Computed values

Task: estimate the r2SCAN result for LuNi2P2 in P-3m1.
Answer: electron-phonon resistivity at 300 K 25.5 micro-ohm cm